DFT results

Within DFT (PBEsol), the (010) surface of Mg2La3Au3Sn (Amm2) (13.1 Å film) is found to have a surface energy of 1.18 J/m2.
Within DFT (r2SCAN), a (110) slab of La<sub>6</sub>Co<sub>2</sub>N (C2/m) (3.7 Å thick film) is found to have a surface energy of 0.71 J/m2.